1. Ag<sub>3</sub>PTe<sub>4</sub> [Pmn2<sub>1</sub>], electrons: HSE06+SOC Seebeck coefficient α for a doping density of 1e+18/cm³ at room temperature -295 μV/K, Seebeck coefficient α for a doping density of 1e+19/cm³ at room temperature -179 μV/K, Seebeck coefficient α for a doping density of 1e+20/cm³ at room temperature -107 μV/K, Seebeck coefficient α for a doping density of 1e+21/cm³ at room temperature -38 μV/K
2. ErMn2O5 [Pbam]: r2SCAN+U average vibrational frequency of the erbium atoms 134 cm-1, average vibrational frequency of the manganese atoms 326 cm-1, average vibrational frequency of the oxygen atoms 467 cm-1
3. MnZn<sub>4</sub>Te<sub>5</sub> [I-4]: r2SCAN+rVV10 and PBEsol+U (remark: signs depend on the cell's orientation) piezoelectric constant d14 -1.1 pC/N, piezoelectric constant d15 -0.9 pC/N, piezoelectric constant d31 -0.4 pC/N, piezoelectric constant d36 -1.0 pC/N
4. alpha-titanium aluminium carbide 312: r²SCAN avg. on-site spring constant k of Ti 276 N/m, avg. on-site spring constant k of Al 85 N/m, avg. on-site spring constant k of C 266 N/m
5. Nb<sub>2</sub>Si<sub>2</sub>O<sub>12</sub>S [Cc]: r²SCAN stiffness matrix element C<sub>44</sub> 44.8 GPa, stiffness matrix element C<sub>55</sub> 45.9 GPa, stiffness matrix element C<sub>66</sub> 52.3 GPa, stiffness matrix element C<sub>15</sub> -2.6 GPa, stiffness matrix element C<sub>25</sub> -15.5 GPa, stiffness matrix element C<sub>35</sub> -10.0 GPa
6. Zn<sub>2</sub>Ag<sub>2</sub>TeO<sub>6</sub> [C2/m], electrons: HSE06+SOC Seebeck coefficient α for a doping density of 1e+18/cm³ at room temperature -384 μV/K, Seebeck coefficient α for a doping density of 1e+19/cm³ at room temperature -196 μV/K, Seebeck coefficient α for a doping density of 1e+20/cm³ at room temperature -60 μV/K
7. cerium(III) zirconate pyrochlore: HSE06 high-frequency dielectric constant ε<sub>∞</sub> 4.22, index of refraction (n) 2.06, linear birefringence 0.000, normal-incidence reflectance below the band gap 0.119, clamped-ion polarisability 19.2 Å³ per formula unit
8. CaZrGeO5 [P-1], electrons: HSE06+SOC (PF/τ)_max (300 K) 3.0 ×10¹⁰ W/(m K² s), (PF/τ)_max (600 K) 7.9 ×10¹⁰ W/(m K² s), (PF/τ)_max (900 K) 14 ×10¹⁰ W/(m K² s)
9. ReLiO<sub>2</sub>F<sub>4</sub> [P-42<sub>1</sub>m]: r2SCAN+rVV10 E above hull 0.0 meV/atom, energy of cohesion 4.81 eV/atom, volumetric mass density 5.29 g/cm³, formation energy E<sub>f</sub> calculated with spin–orbit coupling (SOC) -2.443 eV/atom
10. Sr<sub>3</sub>Li<sub>4</sub>Ge<sub>2</sub>N<sub>6</sub> [C2/m]: r²SCAN constant-volume specific heat (Cv, 298 K) 0.554 J g⁻¹ K⁻¹
11. AlNbIr<sub>2</sub> [P4/mmm]: r²SCAN Δ<sub>SC</sub> 0.24 meV, relative spread of the superconducting gap 170 %, London magnetic penetration depth 36 nm, superconducting coherence length 440 nm, γ (with electron-phonon mass enhancement) 6.1 mJ/(K² mol of formula units), density of states at the Fermi level for both spins 0.42 per eV per atom
12. SrMg2WN4 [Pmn21], at 600 K: r²SCAN third-order force as a percentage of the second-order force for classical thermal displacements 21, percentage contribution of four-phonon processes to the scattering of heat-carrying phonons 7, percentage of κ<sub>lat</sub> carried by phonon coherences 8
13. SnAuAgBaSe<sub>4</sub> [C2]: r2SCAN and r2SCAN+rVV10 high-frequency dielectric constant ε<sub>∞</sub> 7.37, ε<sub>0</sub> − ε<sub>∞</sub> 5.03, index of refraction (n) 2.71, linear birefringence 0.381, normal-incidence reflectance below the band gap 0.213, clamped-ion polarisability 36.8 Å³ per formula unit
14. Sm2O2Se [P-3m1], holes: HSE06 Seebeck coefficient α for a doping density of 1e+18/cm³ at 900 K 700 μV/K, Seebeck coefficient α for a doping density of 1e+19/cm³ at 900 K 502 μV/K, Seebeck coefficient α for a doping density of 1e+20/cm³ at 900 K 305 μV/K, Seebeck coefficient α for a doping density of 1e+21/cm³ at 900 K 119 μV/K
15. HfFeSbO<sub>6</sub> [P4<sub>2</sub>nm]: r2SCAN+U avg. on-site spring constant k of Fe 221 N/m, avg. on-site spring constant k of Hf 348 N/m, avg. on-site spring constant k of Sb 559 N/m, avg. on-site spring constant k of O 227 N/m
16. Bi<sub>2</sub>SmO<sub>4</sub>Cl [P4/mmm], electrons: HSE06 Seebeck coefficient α for a doping density of 1e+18/cm³ at 900 K -486 μV/K, Seebeck coefficient α for a doping density of 1e+19/cm³ at 900 K -291 μV/K, Seebeck coefficient α for a doping density of 1e+20/cm³ at 900 K -121 μV/K